We ran r²SCAN+rVV10 on a top Zr atom (originally bonded to 6 F) carrying 2 H (the surface has 2 F fewer) on beta-ZrF4 (100) (cell area 1.54 nm²) and found that its Bader charge of the Zr atom is 2.63 e, its total Bader charge of the ligands is -1.05 e, its outward displacement of the Zr atom is 0.00 Å, its length of the Zr atom's shortest bond to the surface is 2.12 Å and its number of the Zr atom's remaining bonds to the surface is 4.
When CF2OH⁺ formation from gas-phase CF3OH (e⁻ + CF3OH → CF2OH⁺ + F + 2e⁻) (parent molecule: trifluoromethanol) is calculated with PBE0-D3(BJ)//ωB97X-D3(BJ), the thermochemical threshold energy at 0 K is 13.13 eV.
When a Si atom (bonded to 3 O at 1.62 to 1.64 Å and 1 Si at 2.31 Å; 1.3 Å into the amorphous SiO2 from the interface) in a stack of SiO2/Si(111) (model 2) is calculated with HSE06 ΔSCF (remark: atoms' shifts narrowly missed their lab check; one small model of the interface; the frozen core made Si's shifts 12% too large in test molecules; includes this model's interface dipole), the core-level Si 2p binding-energy shift (relative to the mean line inside the Si) is 2.80 eV.
When the Ge_Si-V_N complex in beta-silicon nitride (3-fold Si-coordinated N site, mean distance 1.74 Å, total magnetic moment 0 μB for q = +1 and 1 μB for q = 0, metastable configuration for q = 0) is calculated with DFT-r2SCAN, the mass-weighted displacement ΔQ between the charge states (+1/0) is 1.96 amu^½ Å and the largest displacement of an atom between the charge states (+1/0) is 0.15 Å.
We ran r²SCAN+rVV10 on the reaction N2(g) → N2* (addition to dangling bonds; one N atom bonds to each site) at two neighbouring atoms of a step's edge (bare Si and bare Si) on bilayer-stepped 4H-SiC(000-1), otherwise H-saturated (surface supercell of 2.62 nm²) (remark: its electronic state is in doubt) and found that its zero-point correction to the activation barrier (from the adsorbed state) is 0.00 eV.
We ran r²SCAN-D4//ωB97X-D3(BJ) on the gas-phase dissociative ionization e⁻ + SiH3(CH2tBu) → SiH2(CH2tBu) + H⁺ + 2 e⁻ (remark: not checked against measurements) and found that its thermochemical threshold energy at 0 K is 17.31 eV.
We ran r²SCAN+rVV10//rev-vdW-DF2 on CH3N(C)CH2CH2N(CH2)CH3 on Al/Co-terminated CoAl(110) (remark: the same calculation in rev-vdW-DF2 missed its lab check; the slab's lower magnetic state isn't used) and found that its formation energy (against CH4(g), NH3(g) and H2(g)) is 5.40 eV.
When Re segregant at the coincidence interface between Cu(111) and β-Si3N4(0001) (substitutional at the Cu site under greatest compression, 0.50 nm² per solute, 9:1 supercell matching, rotation 0°, in-plane strain in Si3N4 of -0.3% and -0.3%) is calculated with DFT-r2SCAN (remark: not checked against measurements; an idealized interface, with no sites tried inside the Si3N4), the segregation energy from a substitutional site in bulk Cu (negative if bound) is 0.01 eV.
When the elementary step Al(N(CH3)2)3F* → Al(N(CH3)2)3* + F* over the Al–Ir-terminated (110) surface of IrAl is calculated with optB88-vdW//rev-vdW-DF2 (remark: the same calculation in rev-vdW-DF2 missed its lab check), the activation barrier from the adsorbed reactant is 1.01 eV.
When the potassium–gallium neutral-atom pair in isolation (lowest electronic state found, relative to the separated-atom limit) is calculated with scalar-relativistic CCSD(T) (remark: not checked against measurements), the interaction energy (1.8 Å apart) is 5.638 eV, the interaction energy (2 Å apart) is 2.943 eV, the interaction energy (2.2 Å apart) is 1.442 eV, the interaction energy (2.4 Å apart) is 0.618 eV, the interaction energy (2.6 Å apart) is 0.205 eV and the interaction energy (2.8 Å apart) is -0.170 eV.
When the reaction C6H6N* + H2 → aniline + H* at a full inhibitor layer of aniline (bound by aniline + OH* → C6H6N* + H2O; 4.2 per nm²) on amorphous HfO2 with 6.7 OH per nm² (1.19 nm² cell) is calculated with r²SCAN+rVV10 (remark: this method missed its lab check on layers' densities and losses; one patch of a glass that a learned potential made), the reaction energy (from the separated reactants to the adsorbed products) is 0.92 eV, the reaction energy (from the separated reactants to the separated products) is 1.56 eV and the desorption energy of the gaseous product is 0.64 eV.
We ran DFT-r2SCAN on O_i in amorphous InGaZnO4 (charge 0, as a peroxide ion, with O bonded to Zn at 1.97 Å, Zn at 2.02 Å, In at 2.52 Å, and O bonded to Ga at 1.92 Å, In at 2.23 Å) (remark: a learned potential made the glass) and found that its O-O bond length is 1.458 Å, its highest harmonic wavenumber of the defect's atoms, with the host held is 933 cm-1 and its mean Bader charge of that O is -0.70 e.